Calculated properties

1. Hf3Co2Zn3 in P-62m, #189, (10-10) slab, t_film = 5.8 Å: HSE06 hybrid DFT (remark: doubtful: it includes the strain energy of another functional's geometry) specific surface energy 2.2 J m⁻²
2. HfPd4Zn5 in P4/mmm, #123: DFT-LDA N(E) within ~0.2 eV of E_F 0.406 states/eV per atom
3. Pd2Ni in I4/mmm, (001) surface, 5.4 Å film: HSE06 hybrid DFT (remark: doubtful: it includes the strain energy of another functional's geometry) specific surface energy 1.2 J m⁻²
4. GeTe, Se_Te in a sheet, dopant: Se, 25%: DFT (PBEsol) N(E) within ~0.4 eV of E_F 0.001 states/eV per atom